Simulation summary

KNaReH9 (Pnma) | r2SCAN | K RMS displacement per axis at 0 K 0.066 Å | Na RMS displacement per axis at 0 K 0.076 Å | Re RMS displacement per axis at 0 K 0.038 Å | H RMS displacement per axis at 0 K 0.149 Å
Mn$_{2}$Fe$_{3}$Al$_{3}$ (Immm) | r2SCAN | Mn RMS displacement per axis at 0 K 0.042 Å | Fe RMS displacement per axis at 0 K 0.041 Å | Al RMS displacement per axis at 0 K 0.049 Å
Ba2MnSi2O7 (P-421m) | r2SCAN+U | Ba RMS displacement per axis at 0 K 0.037 Å | Mn RMS displacement per axis at 0 K 0.045 Å | Si RMS displacement per axis at 0 K 0.043 Å | O RMS displacement per axis at 0 K 0.061 Å
CsCeS$_{2}$ (R$\bar{3}$m) | r2SCAN+rVV10 | Cs RMS displacement per axis at 0 K 0.047 Å | Ce RMS displacement per axis at 0 K 0.036 Å | S RMS displacement per axis at 0 K 0.055 Å
MgTiRhGa (F$\bar{4}$3m) | r2SCAN | Mg RMS displacement per axis at 0 K 0.054 Å | Ti RMS displacement per axis at 0 K 0.042 Å | Rh RMS displacement per axis at 0 K 0.036 Å | Ga RMS displacement per axis at 0 K 0.041 Å
CsZr$_{2}$(AsO$_{4}$)$_{3}$ (R$\bar{3}$c) | r2SCAN | Cs RMS displacement per axis at 0 K 0.053 Å | Zr RMS displacement per axis at 0 K 0.034 Å | As RMS displacement per axis at 0 K 0.035 Å | O RMS displacement per axis at 0 K 0.066 Å
Hf$_{6}$Pt$_{7}$Al$_{16}$ (Fm$\bar{3}$m) | r2SCAN | Hf RMS displacement per axis at 0 K 0.031 Å | Pt RMS displacement per axis at 0 K 0.030 Å | Al RMS displacement per axis at 0 K 0.048 Å
orthorhombic holmium orthochromite | r2SCAN+U | Ho RMS displacement per axis at 0 K 0.030 Å | Cr RMS displacement per axis at 0 K 0.034 Å | O RMS displacement per axis at 0 K 0.052 Å
NbS$_{2}$F$_{2}$ (P$\bar{1}$) | r2SCAN+rVV10 | Nb RMS displacement per axis at 0 K 0.034 Å | S RMS displacement per axis at 0 K 0.052 Å | F RMS displacement per axis at 0 K 0.058 Å
RbTbCdTe$_{3}$ (Cmcm) | r2SCAN+rVV10 | Rb RMS displacement per axis at 0 K 0.058 Å | Tb RMS displacement per axis at 0 K 0.039 Å | Cd RMS displacement per axis at 0 K 0.046 Å | Te RMS displacement per axis at 0 K 0.042 Å
GdAg2In (Fm-3m) | r2SCAN | Gd RMS displacement per axis at 0 K 0.038 Å | Ag RMS displacement per axis at 0 K 0.048 Å | In RMS displacement per axis at 0 K 0.041 Å
Li2CoGeS4 (Pc) | r2SCAN | Li RMS displacement per axis at 0 K 0.093 Å | Co RMS displacement per axis at 0 K 0.047 Å | Ge RMS displacement per axis at 0 K 0.042 Å | S RMS displacement per axis at 0 K 0.055 Å
Er$_{5}$Sb$_{3}$ (P6$_{3}$/mcm) | r2SCAN+rVV10 | Er RMS displacement per axis at 0 K 0.034 Å | Sb RMS displacement per axis at 0 K 0.036 Å
lead disulfide (I4/mcm) | r2SCAN | Pb RMS displacement per axis at 0 K 0.044 Å | S RMS displacement per axis at 0 K 0.059 Å
Ba$_{2}$HfMoO$_{6}$ (I4/mmm) | r2SCAN+U | Ba RMS displacement per axis at 0 K 0.036 Å | Hf RMS displacement per axis at 0 K 0.026 Å | Mo RMS displacement per axis at 0 K 0.029 Å | O RMS displacement per axis at 0 K 0.059 Å
rutile vanadium(IV) oxide | r2SCAN+U | V RMS displacement per axis at 0 K 0.040 Å | O RMS displacement per axis at 0 K 0.054 Å
CaIn$_{2}$SnTe$_{4}$ (P2/m) | r2SCAN+rVV10 | Ca RMS displacement per axis at 0 K 0.056 Å | In RMS displacement per axis at 0 K 0.048 Å | Sn RMS displacement per axis at 0 K 0.047 Å | Te RMS displacement per axis at 0 K 0.043 Å
Na3AuS2 (R-3c) | r2SCAN | Na RMS displacement per axis at 0 K 0.072 Å | Au RMS displacement per axis at 0 K 0.039 Å | S RMS displacement per axis at 0 K 0.058 Å
Zn$_{4}$P$_{6}$N$_{12}$S (I$\bar{4}$3m) | r2SCAN | Zn RMS displacement per axis at 0 K 0.041 Å | P RMS displacement per axis at 0 K 0.036 Å | N RMS displacement per axis at 0 K 0.050 Å | S RMS displacement per axis at 0 K 0.047 Å
Sr$_{3}$CrN$_{3}$ (P6$_{3}$/m) | r2SCAN | Sr RMS displacement per axis at 0 K 0.042 Å | Cr RMS displacement per axis at 0 K 0.040 Å | N RMS displacement per axis at 0 K 0.062 Å
strontium oxyorthosilicate (P4/ncc) | r2SCAN | Sr RMS displacement per axis at 0 K 0.041 Å | Si RMS displacement per axis at 0 K 0.041 Å | O RMS displacement per axis at 0 K 0.063 Å
Y$_{2}$RhSbO$_{7}$ (Imma) | r2SCAN | Y RMS displacement per axis at 0 K 0.036 Å | Rh RMS displacement per axis at 0 K 0.029 Å | Sb RMS displacement per axis at 0 K 0.027 Å | O RMS displacement per axis at 0 K 0.053 Å
SrPd4O8 (R-3m) | r2SCAN | Sr RMS displacement per axis at 0 K 0.044 Å | Pd RMS displacement per axis at 0 K 0.032 Å | O RMS displacement per axis at 0 K 0.053 Å
Ca$_{4}$NiO$_{6}$ (R$\bar{3}$c) | r2SCAN+U | Ca RMS displacement per axis at 0 K 0.046 Å | Ni RMS displacement per axis at 0 K 0.033 Å | O RMS displacement per axis at 0 K 0.055 Å
δ-gadolinium disilicate (Pnma) | r2SCAN | Gd RMS displacement per axis at 0 K 0.032 Å | Si RMS displacement per axis at 0 K 0.040 Å | O RMS displacement per axis at 0 K 0.057 Å
NiGa$_{2}$Cl$_{8}$ (C2/c) | r2SCAN+U+rVV10 | Ni RMS displacement per axis at 0 K 0.050 Å | Ga RMS displacement per axis at 0 K 0.049 Å | Cl RMS displacement per axis at 0 K 0.063 Å
MgNi2AsO6 (P1) | r2SCAN+U | Mg RMS displacement per axis at 0 K 0.049 Å | Ni RMS displacement per axis at 0 K 0.036 Å | As RMS displacement per axis at 0 K 0.031 Å | O RMS displacement per axis at 0 K 0.050 Å
3C-carborundum | r2SCAN | Si RMS displacement per axis at 0 K 0.039 Å | C RMS displacement per axis at 0 K 0.047 Å
CrZrSnO$_{6}$ (P4$_{2}$nm) | r2SCAN+U | Cr RMS displacement per axis at 0 K 0.036 Å | Zr RMS displacement per axis at 0 K 0.035 Å | Sn RMS displacement per axis at 0 K 0.030 Å | O RMS displacement per axis at 0 K 0.055 Å
coesite (silicon(IV) oxide) (C2/c) | r2SCAN | Si RMS displacement per axis at 0 K 0.041 Å | O RMS displacement per axis at 0 K 0.058 Å
Co$_{7}$O$_{2}$(AsO$_{6}$)(AsO$_{4}$) (Imma) | r2SCAN+U | Co RMS displacement per axis at 0 K 0.041 Å | As RMS displacement per axis at 0 K 0.033 Å | O RMS displacement per axis at 0 K 0.054 Å
KNaNdNbO$_{5}$ (P4/nmm) | r2SCAN | K RMS displacement per axis at 0 K 0.070 Å | Na RMS displacement per axis at 0 K 0.058 Å | Nd RMS displacement per axis at 0 K 0.033 Å | Nb RMS displacement per axis at 0 K 0.033 Å | O RMS displacement per axis at 0 K 0.060 Å